According to r2SCAN+U, double perovskite Ba2MnMoO6 has a density ρ of 6.28 g/cm³ and an energy above the convex hull of competing phases of -37 meV/atom. According to DFT (r2SCAN), Ba2Cu3Ag (Imm2) has a density ρ of 6.13 g/cm³, an energy above the convex hull of competing phases of 53 meV/atom, a crystal binding energy relative to isolated atoms of 3.16 eV/atom and a DOS(EF) of 0.47 per eV per atom.